Simulation summary

a-Ga-Zn-O (cation ratio Ga:Zn = 1:5), O atom (bonded to 4 Zn; to 5 Zn without the defect; 2.54 Å from the defect) at an O vacancy (charge +2; the missing O was bonded to 1 Ga and 2 Zn; nearest metals Ga at 2.4 Å, Zn at 2.7 Å, Zn at 2.7 Å, Zn at 2.7 Å and Zn at 2.8 Å); HSE06 on r2SCAN geometries (remark: such values missed their lab check; a learned potential made the glass); nuclear quadrupole coupling constant C_Q of ¹⁷O -2.39 MHz
a-In-Ga-O (cation ratio In:Ga = 1:5), O atom (bonded to 3 Ga; 3.16 Å from the defect) at an O vacancy holding one H (charge -1; as H on metal; the missing O was bonded to 1 In and 2 Ga; nearest metals Ga at 1.4 Å, Ga at 1.6 Å, In at 2.4 Å, Ga at 2.9 Å and Ga at 3.4 Å); LAK on r2SCAN geometries (remark: such values missed their lab check; a learned potential made the glass; metals trap two of the electrons, and in HSE06 such forms are almost never as stable as charge +1); nuclear quadrupole coupling constant C_Q of ¹⁷O 3.98 MHz
amorphous Ga-Zn oxide (Ga:Zn = 2:1), Ga atom (bonded to 4 O; 3.64 Å from the defect) at an O vacancy holding two H (charge 0; as two H on metals; the missing O was bonded to 3 Ga; nearest metals Ga at 1.8 Å, Ga at 2.1 Å, Ga at 2.2 Å, Zn at 3.4 Å and Ga at 3.5 Å); HSE06 on r2SCAN geometries (remark: such values missed their lab check; a learned potential made the glass; the sign means little, as η is near 1); ⁷¹Ga quadrupole coupling constant (C_Q) 21.0 MHz
initially bare W(110), then modified (added H: 1.2 per nm²), recoil ejection of W from the surface, kick along the outward normal to the W atom, which has 10 W-W and 1 W-H bonds to the surface and lies 1.10 Å below the highest atom, 0.85 nm² cell at 0 K, one trajectory after a recoil of 11.1 eV; r2SCAN molecular dynamics; height of the W atom above its initial position at 16.19 fs 0.54 angstrom; height of the W atom above its initial position at 31.59 fs 1.02 angstrom; height of the W atom above its initial position at 49.19 fs 1.51 angstrom; height of the W atom above its initial position at 71.19 fs 2.04 angstrom; height of the W atom above its initial position at 95.39 fs 2.53 angstrom; height of the W atom above its initial position at 125.19 fs 3.01 angstrom
2H-WSe2 (P63/mmc), Cl on Se's site next to P on Se's site, 2H polytype, at the measured lattice, charge 0, C3v symmetry, local vibrational mode: the 2nd highest of 2, 2-fold degenerate; RPBE; harmonic vibrational frequency 337 cm⁻¹
interstitial O atom close to the interface between SiO<sub>2</sub> and 4H-SiC(11-20), 1.4 Å into the 4H-SiC from interface 1, bonded to 2 Si at charge +2, bonded to 3 Si at charge -2; DFT-HSE06 (remark: one site in one model; the defect moves or rebonds away from this site; this method missed its lab check); isotropic HFCC (29Si) of the atom with the largest spin population, charge state -1 -523.1 MHz
β-Ga2O3 (C2/m), S on O's site, on the O site with 3 Ga neighbours at a mean 1.91 Å, net spin 1 μB at charge +1 and 0 μB at charge 0; DFT-r2SCAN (remark: one charge is never the lowest (negative U); such values missed their lab check); effective mode energy in charge state +1, one-dimensional +1/0 configuration coordinate 26 meV; energy released on relaxing charge state 0 from the equilibrium geometry of charge state +1 to its own 0.85 eV; Huang–Rhys factor for lattice relaxation after the charge-state change +1 → 0, evaluated in charge state 0 22; effective mode energy in charge state 0, one-dimensional +1/0 configuration coordinate 30 meV; PL band width W(0 K) for electron capture by the +1 state 0.48 eV
interstitial Sn in amorphous ZrO<sub>2</sub>, charge q = +1, E<sub>F</sub> − E<sub>VBM</sub> = E<sub>g</sub>/2, mean of the per-cell minimum-energy sites; r2SCAN+rVV10 on r2SCAN geometries (remark: not checked against measurements; a learned potential made the glass; charge or spin leaves the guest in some cells); E<sub>sol</sub> vs. bulk Sn 1.13 eV; dissolution energy with respect to a free Sn atom -2.26 eV